GaAlBN3 (Imm2) by PBEsol+D3(BJ)-ATM → mean electron mass 0.42 m_e
ZrZn₂Ge (I4/mmm) by DFT-HSE06 (remark: doubtful: it includes the strain energy of another functional's geometry) → energy of formation -0.34 eV/atom
barium orthothiosilicate (P2₁/m) by DFT-HSE06 → computed band gap 4.15 eV
Ta4NiIr7 (C2/m), +2% biaxial strain in the (001) plane by DFT-HSE06 → computed band gap 0.00 eV
Cu2InGaSe2Te2 (C2), +1.5% biaxial strain in the (001) plane by DFT-r2SCAN → energy relative to the unstrained cell 3.830 meV/atom, mean in-plane stress, positive in tension 1.555 GPa
Zn₄OTe₂S (P4̄2m) by DFT-PBEsol → volume 21.0 Å³/atom
H5NCl2 (Imm2) by PBEsol+D3(BJ) → computed band gap 5.58 eV
Ta₂V₃CN₄ (P3m1) by DFT-PBEsol → volume 9.5 Å³/atom
Heusler YPd₂Sn, under 5 GPa by HSEsol (remark: without LO-TO splitting) → top optical phonon 190 cm-1
L12 MnNi₃ (Pm3̄m), uniaxial strain ∥ [001]: -1% by DFT (LDA) → computed band gap 0.00 eV; vs experiment: unstrained MnNi3 (ordered fcc, Pm-3m): band gap 0 eV (metallic, no gap)
W2Mo2Te5Se3 (Pm) by DSH → computed band gap 1.23 eV
CuGa₂AsS₂ (I4̄m2), uniaxial strain ∥ [100]: -2% by DFT-PBEsol → energy relative to the unstrained cell 2.765 meV/atom, uniaxial stress, positive in tension -2.257 GPa